Simulation summary

Within r²SCAN+rVV10, a C atom (bonded to 2 H, C and N; one of 3 alike) of intact adsorbed NEt3 on dried a-SiO$_2$ with strained, exposed Si atoms and 1.4 free OH groups per nm² (surface coverage 0.69 nm⁻²) (remark: one small patch, and a learned potential made the glass; the surface is metastable, as it has a lower form) is found to have a C–H bond length of 1.09 Å, a bond distance R(C–C) of 1.52 Å, a C–N bond length of 1.52 Å and a vertical distance above the highest heavy atom of the adsorbate-free surface of 0.6 Å.